DFT results

Formula	Space group	Functional	Remark	Bulk modulus K [GPa]
Hf3TiAuZn	Cm	PET-OMat-S (machine-learned potential)	-	115
Li2TaNbO6	R3	r²SCAN	-	125
Ni3Zn2Pt	C2/m	PET-OMat-S (machine-learned potential)	-	168
LaRu3GeSi	P-6c2	MACE-MPA-0 (machine-learned potential)	doubtful	148
TiVCo6N2	Fm-3m	MACE-MPA-0 (machine-learned potential)	-	239
Sn2GeSi	R3m	PET-OMat-S+D3(BJ) (machine-learned potential)	-	51
Pt2Cu3	R-3m	EAM (force field)	-	156
BaAu2PbO4	C2/m	PBE	-	60